DFT results

According to rev-vdW-DF2, adsorbed HfCl4 on Hf/N-terminated HfN(100) (remark: the program warned about an electronic state) has a shortest bond from adsorbate Hf to surface N of 2.12 Å, a shortest bond from adsorbate Hf to surface Hf of 3.17 Å, a shortest bond from adsorbate Cl to surface Hf of 2.61 Å and a Hf-Cl bond length within the adsorbate of 2.50 Å.